Simulation summary

Crystal, Case, Theory, Remark, Initial-state Ga 1s core-level shift (CLS) from the mean Ga binding energy in the defect-free film [eV], Initial-state Ga 1s core-level binding energy shift relative to the same atom in the defect-free structure [eV]
Ga₂O₃ with an amorphous structure, "Ga atom (bonded to 5 O; to 6 O without the defect; 2.27 Å from the defect) at interstitial H (charge -1; as a hydroxyl; nearest metals Ga at 2.3 Å, Ga at 2.3 Å, Ga at 2.4 Å, Ga at 2.5 Å and Ga at 2.9 Å)", r2SCAN, "not checked against measurements; a learned potential made the glass; metals trap two of the electrons; includes a lasting rearrangement of the glass; without the cell's charged background, about 0.2 eV higher per unit of positive charge; with the core hole its sign may differ", 0.24, 0.27